Compound	Case	Functional	Remark	Average bond length for the stretching mode [Å]
SiO2(101) (α-cristobalite, 4.9 single silanols/nm²)	band of the O-H stretch of hydrogen-bonded OH bonded to Si (the higher in wavenumber of 2 such; one mode per cell) at the reacting site after the step Ge-O-H* + Hf(NMe2)4 → Ge-O-Hf(NMe2)3* + HNMe2 (earlier: GeCl4 binds at O-H and loses Cl as HCl, then H2O replaces the grafted group's Cl with OH, releasing HCl (three times)), 1.6 nm² per periodic cell	DFT-PBEsol	the product may have lower forms	1.002